According to r²SCAN + Boltzmann transport (3- and 4-phonon and isotope scattering), 4H-SiC in P63mc (4H polytype, averaged over directions) (remark: not checked against measurements) has a κ<sub>lat</sub> at 300 K with boundary scattering (L = 20 nm) of 32.1 W m⁻¹ K⁻¹, a κ<sub>lat</sub> at 300 K with boundary scattering (L = 100 nm) of 93.7 W m⁻¹ K⁻¹ and a κ<sub>lat</sub> at 300 K with boundary scattering (L = 1000 nm) of 235 W m⁻¹ K⁻¹.
According to PBEsol ΔSCF on r²SCAN+rVV10 geometries, a surface Ru atom (bonded to 6 Al and 4 Ru, and to O and Ru of the adsorbate; 0.1 Å below the adsorbate-free surface's top heavy atom; one of 2 alike) beside reacted RuO4 (split into O2Ru (on Al and Ru) and 2 × O (on Al and Ru)) on RuAl(110) (clean surface) (coverage 1.00 per nm²) (remark: its lab check passed, but had no case like this; its calibration, in a metal, may not carry over; other products may be lower) has a binding energy of the Ru 3d5/2 photoemission line (zero at the Fermi level, calibrated using one measured line) of 279.01 eV.
According to r²SCAN+rVV10, O-bound H⁺ at the 180° DW on (100) in o-HfO<sub>2</sub> (Pca2_1) (with the tetragonal pattern kept and the polar layers in register, charge +1, defect at (0.25, 0.75, 0.25) of the non-polar parent's cell, 3-fold O site, one defect per 51 Å² of wall) has a shortest H bond length at the most stable site at the domain wall of 0.97 Å, a H Bader charge at the energetically favoured wall site of 0.57 e, a shortest hydrogen bond in the energetically preferred domain of 0.97 Å and a net Bader charge of H in the lower-energy domain of 0.57 e.
At the hybrid DFT (HSE06) level, a Si dangling bond (backed by two O and one Si) near the interface of SiO2 on Si0.75Ge0.25(110) strained to Si (1.4 Å into the amorphous SiO2 from interface 1, total charge 0, reaction: Si• + H2O → Si-OH + H) (remark: one path at one site in one model; the released atom ends up bonded, not free; an end point may not be fully relaxed; not checked against measurements) shows a final-state energy, E<sub>FS</sub>, with the bare neutral dangling bond and H<sub>2</sub>O in the gas phase as the energy zero of -0.68 eV.
According to B2GP-PLYP-D3(BJ)//ωB97X-D3(BJ), the dissociative (e,2e) ionization of gas-phase Mo(NH<sub>3</sub>) to Mo⁺ and neutral NH<sub>3</sub> (remark: not checked against measurements; a ground state's spin is unsure) has a thermodynamic energy threshold E<sub>thr</sub> at 0 K of 7.23 eV.
At the PBEsol ΔSCF on r²SCAN+rVV10 geometries level, a Hf atom (in Br2HHfO; bonded to O and 2 Br, and to 3 O of the surface) of the adsorbed product of the step O-HfBr3* + H2O → O-HfBr2(OH)* + HBr (earlier: HfBr4 binds at O-H and loses Br as HBr) on hydroxylated m-HfO<sub>2</sub>(-111) with terminal and bridging OH coverages of 2.3 and 2.3 nm⁻² (coverage 0.76 per nm²) (remark: not checked against measurements; the product may have lower forms; less sure for a transition metal in a compound) shows a Hf 4f7/2 BE shift from Hf with 4 bonded Br neighbors in HfBr<sub>4</sub> vapor of -2.10 eV.
According to LC-ωPBE + transition-state theory with a kT/h prefactor, a Si DB with three O nearest neighbours near the Si(001)/SiO<sub>2</sub> interface (model #3) (3.6 Å into the amorphous SiO2 from interface 2, total charge 0, reaction: Si• + HCl → Si-Cl + H) (remark: one path at one site in one model; the released atom ends up bonded, not free; not checked against measurements) has a log10(k<sub>f</sub>/s⁻¹) with zero-point energy correction at 125 °C of 7.0 and a log10(k<sub>f</sub>/s⁻¹) with zero-point energy correction at 400 °C of 9.7.
At the B3LYP-D4/C-PCM with no outer waters level, [Ga(C<sub>5</sub>HF<sub>6</sub>O<sub>2</sub>)(H<sub>2</sub>O)<sub>4</sub>]2+ in water (octahedral, singlet, ligand bound by 2 carbonyl O; ligand, in any protonation state: hexafluoroacetylacetonate) shows a highest harmonic vibrational frequency of 3783 cm⁻¹.
At the RPBE on rescaled r²SCAN geometries level, an unsupported (0001) film with a thickness of 0.22 nm, made of NbSi<sub>2</sub> in #180 (1 atomic layer) shows a density of states at the Fermi level of 1.66 states/(eV atom).
At the PBEsol ΔSCF on r²SCAN+rVV10 geometries level, a surface Mo atom (bonded to 10 Mo, and to Br of the adsorbate; level with the adsorbate-free surface's top heavy atom; one of 4 alike) beside intact adsorbed HfBr4 on bare Mo(110) (coverage 0.89 per nm²) (remark: its lab check passed, but had no case like this; partly dissociated, with a bond stretched by over 18%) shows a binding energy of the Mo 3d5/2 photoemission line (zero at the Fermi level, calibrated using one measured line) of 227.68 eV and a Mo 3d5/2 core-level shift with respect to the substrate line of -0.22 eV.
At the RPBE on r²SCAN geometries level, Co on W's site in WN in Pm-3m (remark: not checked against measurements) shows a defect formation energy of dissolved Co, chemical potentials fixed by bulk Co and bulk W of 1.99 eV.
According to ωB97M-V/C-PCM//B3LYP-D4, the oxidation of the Si–Si bond in the silicon cluster model Si(SiH<sub>3</sub>)<sub>2</sub>(OH)-SiH<sub>3</sub> by ClO⁻ in aqueous solution (3 further explicit waters, etchant at 1 mol/L, multistep oxidation) (remark: this method missed its lab check; the change with temperature is unreliable) has a base-10 logarithm of the per-bond Eyring rate in s⁻¹ at 80 °C and an etchant concentration of 1 mol L⁻¹ of 5.3.
At the HSE06 (relaxed in HSE06) level, O vacancy in amorphous In–Ga–Zn–O with a cation ratio In:Ga:Zn of 4:1:1 (174-atom sample no. 5, Fermi level at the conduction band minimum, against ½O2) (remark: a learned potential made the glass; not checked against measurements; the highest saddle's energy is only estimated; a lower path may be missing) shows an E<sub>form</sub>,min + E<sub>mig</sub> (long-range), charge +2 of 3.29 eV.
At the B2GP-PLYP-D3(BJ)//ωB97X-D3(BJ) level, the BCl<sub>2</sub>(AsH<sub>3</sub>)⁺ + Cl + 2e⁻ channel in electron ionization of gaseous BCl<sub>3</sub>(AsH<sub>3</sub>) (remark: not checked against measurements) shows a thermodynamic energy threshold E<sub>thr</sub> at 0 K of 10.49 eV.
According to HISS, F on O's site in amorphous InGaZnO4 of low density (5.53 g/cm³) (at an O site originally bonded to Ga at 1.91 Å, Zn at 2.01 Å, Zn at 2.03 Å, Zn at 2.19 Å, Fermi level at the conduction band minimum, against ½F2 and ½O2) (remark: a learned potential made the glass; not checked against measurements; one site in one model) has a formation energy of the defect in the +1 charge state of -0.73 eV and a formation energy of the defect in the -1 charge state of -0.28 eV.
According to rev-vdW-DF2, the band of the Si-H stretch of SiH bonded to three Si (2 modes per cell) at the reacting site before the step Si-H* + MoO2Cl2 → Si-MoO2Cl* + HCl on Si(100)-(2×1), with one H on each dimer atom (1.2 nm² cell) has an intensity-weighted centroid of the harmonic frequencies of 2081 cm⁻¹.
At the rev-vdW-DF2 level, the band of the scissor of NH2 bonded to two Ru (one mode per cell) at the reacting site after the step NH3 → NH2* + H* (NH3 dissociates at a bond to H) on bare Ru(0001) (1.0 nm² cell) (remark: such values missed their lab check in r2SCAN+rVV10; the product may have lower forms) shows a harm. freq. of 1501 cm⁻¹.
At the HSE06+rVV10 on r²SCAN+rVV10 geometries level, single Ni atom on freestanding 1T-TiS<sub>2</sub> monolayer with one S vacancy in the top S layer (remark: not checked against measurements) shows a ΔE‡ for downward passage through the sheet, relative to the landing site on the upper face of 1.31 eV and a penetration barrier from below, relative to the landing site of 1.71 eV.
According to r²SCAN+rVV10, a Zr atom (bonded to 4 I, and to O of the surface) of intact adsorbed ZrI4 on α-cristobalite SiO<sub>2</sub>(101) slab with single (Q3) silanols at a coverage of 4.9 nm⁻² (coverage 0.61 per nm²) has a Zr-I bond length (min) of 2.71 Å, a maximum Zr–I bond length of 2.77 Å, a r(Zr_ads–O_surf) of 2.35 Å and a vertical distance above the highest heavy atom of the adsorbate-free surface of 2.3 Å.
According to ωB97X-D3(BJ), gaseous SnMe2F⁻ (singlet, anion of: fluorodimethyltin) has a distance between the central Sn atom and a coordinating C atom of 2.219 Å, a d(Sn–F) of 2.042 Å, a bond angle ∠(C–Sn–C) of 92 ° and a C-Sn-F bond angle of 93 °.
At the rev-vdW-DF2 level, the reaction Sc(acac)3* → Sc(acac)2* + acac* on Sc/Si-terminated ScSi(010) (axes c < a < b) (acac: acetylacetonate) (remark: this method missed its lab check; the program warned about an electronic state) shows a transition-state energy relative to the adsorbed reactant of 0.88 eV and an E<sub>TS</sub> relative to the gas-phase reactant of -4.54 eV.
At the PBEsol at r²SCAN's lattice level, P on Si's site next to a vacancy of Si in beta-Si3N4 in P63/m (charge -3, Cs symmetry) (remark: further local modes may be missing) shows a minimum P-N bond distance at the defect site of 1.510 Å.
At the CCSD(T)//ωB97X-D3(BJ) level, dissociative electron attachment to gas-phase ReBr<sub>2</sub> yielding ReBr⁻ + Br (remark: not checked against measurements) shows a thermodynamic energy threshold E<sub>thr</sub> at 0 K of 2.04 eV.
According to hybrid DFT (HSE06), interstitial O in amorphous In-Ga-Zn oxide (In:Ga:Zn = 2:3:1) (at a site where it rests at charge 0 as a peroxide ion, with O bonded to Ga at 1.94 Å, In at 2.25 Å, Ga at 2.29 Å, and O bonded to In at 2.21 Å, In at 2.35 Å) (remark: a learned potential made the glass; not checked against measurements, and a related check on crystals missed; a single hole may be bound too weakly; one site in one model; a lower form of another sort isn't counted) has an effective correlation energy U of -1.14 eV.